First-principles data

Calculations on NbMoN₂ (niobium molybdenum nitride) (space group No. 156) with GGA-PBE yield a DOS within ~0.2 eV of E_F of 0.604 states/eV per atom and a mean Fermi velocity ⟨v_F⟩ of 3.099 10⁵ m/s.

Calculations on an isolated sheet of iron(II) iodide (under an in-plane biaxial strain of +1.2%) with HSE03 yield a total magnetic moment per atom of 1.3 μ_B/atom.

With GGA-PBEsol, we obtain for Ta₄Ti₂N₃ (tantalum titanium nitride) (space group No. 12) a ρ of 12.55 g/cc, a mean nearest-neighbour (NN) spacing of 2.108 Å, a cell length a of 5.173 Å, a lattice parameter b of 9.103 Å, a unit cell dimension c of 4.845 Å and an angle between the a and c axes of the conventional cell of 91.69 deg.

With GGA-PBE, we obtain for MoSiC2 (space group P-4m2) a ΔH_f of 0.4 eV/atom.

With GGA-PBEsol, we obtain for KCsGe₂Br₆ (space group No. 6) (at the lattice parameters of CsRbGe₂Br₆) a m_h* (harmonic average over directions) of 2.313 m_0.

Calculations on ScIn2GaN4 (space group P3m1) (at 5 GPa) with rSCAN yield a calculated band gap E_g of 1.3 eV.

Calculations on LiNa₂SbO₄ (space group No. 187) with revPBE yield a ΔH_f of -1.2 eV/atom.

Calculations on FeNi5 (space group P-3m1) with PET-OMat-S (machine-learned potential) (remark: without LO-TO splitting) yield an ω_max(Γ) of 300 cm^-1.

With PBE+U, we obtain for Fe₅CrO₈ (iron chromium oxide) (space group No. 10) a cell length a of 6.015 Å, a lattice parameter b of 5.977 Å, a unit cell dimension c of 8.663 Å and an angle between the a and c axes of the conventional cell of 90.40 deg.

Calculations on Co₃IrGeSi₃ (space group No. 146) with SevenNet-l3i5 (machine-learned potential) yield a lowest ω_opt(Γ) (< 0 if imaginary) of 87.63 cm^-1.

Calculations on Li₂TaNbO₆ (lithium tantalum niobium oxide) (space group No. 146) (+2% (0001) biaxial strain) with HSE06@PBE yield a calculated band gap E_g of 5.4 eV.

Calculations on ScGeSbTe₄ (space group No. 160) (biaxially strained by +2% in the (0001) plane, cell otherwise fixed) with r²SCAN+rVV10 yield a mean nearest-neighbour (NN) spacing of 2.918 Å, a d_min(Sb–first shell) of 2.965 Å and a longest Sb–X distance (X = first-shell neighbor) of 3.286 Å.